First-principles data

Task: estimate the RPBE//rev-vdW-DF2 result for the reaction HCHO* → CH2* + O* on Mo(110) precovered with 2.3 (Cp) per nm² (1.75 nm² cell) (remark: any barrier to entering the layer is left out).
Answer: energy of the transition state relative to the gas-phase reactant -0.83 eV

Task: estimate the RPBE//rev-vdW-DF2 result for the dissociation of adsorbed CH3CH2OH to adsorbed CH3CHOH and H on Ru(0001) with 2.5 preadsorbed acetylacetonate ligands per nm² (1.59 nm² cell, acac: acetylacetonate) (remark: any barrier to entering the layer is left out).
Answer: energy of the transition state relative to the gas-phase reactant 1.15 eV

Q: What does r2SCAN+rVV10//rev-vdW-DF2 give for the reaction HI* → H* + I* on Ir(111) precovered with 1.9 (Cp) per nm² (lateral cell area: 1.61 nm²) (remark: the same calculation in rev-vdW-DF2 missed its lab check on clean surfaces' barriers; the layer has a lower arrangement that the search missed; counts from the reactant's rearranged layer; the top may be too high, as its layer is in a higher form than the reactant's; any barrier to entering the layer is left out; the saddle is mainly another motion than the bond's breaking)?
A: The energy of the transition state relative to the gas-phase reactant is -0.42 eV.

Q: What does r2SCAN+rVV10//rev-vdW-DF2 give for the surface reaction CH3CH2I* → C2H5* + I* on the (111) face of rhodium at an initial methylcyclopentadienyl (MeCp) coverage of 1.9 nm⁻² (lateral cell area: 1.57 nm²) (remark: the same calculation in rev-vdW-DF2 missed its lab check on clean surfaces' barriers; any barrier to entering the layer is left out; the slab's lower magnetic state isn't used)?
A: The energy of the transition state relative to the gas-phase reactant is -0.98 eV.